## a shorted capacitor of polar (Pca21) Hf0.5Zr0.5O2 (001) between Ti-ended TiN(111) electrodes, 8 cation planes thick, ordered alloy, rock-salt TiN strained to fit the film, abrupt single-domain model, polarization counted from cubic fluorite, with Ta in place of all the outermost cations and 1/2 O added for each outermost cation at its top interface
TASK on r2SCAN+rVV10 geometries results
remark: not checked against measurements; such voltages were far off in lab checks, mostly with the wrong sign
built-in voltage (top electron barrier minus bottom, at zero displacement field): 0.74 V